First-principles data

We ran BEEF-vdW on rescaled rev-vdW-DF2 geometries on interstitial N in the subsurface of Ni/Si-terminated NiSi(010) (b < a < c, N adlayer at 10.4 nm⁻² (6/cell), most weakly held adatom, most stable site in the 2.15–4.3 Å depth range, coadsorbed atoms left on the surface) (remark: the same calculation in rev-vdW-DF2 missed its lab check on pure metals) and found that its ΔE vs. N(ads) is 1.62 eV.